Simulation summary

With r2SCAN, we obtain for interstitial F next to interstitial H in CaF2 (space group Fm-3m) (charge 0, atom: Ca with 9 F at 2.29 to 2.85 Å and 1 H at 2.43 Å, 2.4 Å from the defect) a ground-state partial charge on calcium from Bader analysis of 1.69 e and a Bader charge difference Δq of Ca (defective minus pristine crystal) of 0.00 e.
Calculations on one Ca atom on free-standing monolayer 1H-MoS2 with one S vacancy in the upper face (where it lands from below) with r2SCAN+rVV10 yield an electrons lost by Ca according to Bader charge analysis of 1.52 e, a μ_Ca (Hirshfeld) of 0.01 μB, a total spin moment M_tot of 2 μB and a shortest Ca-S distance of 2.55 Å.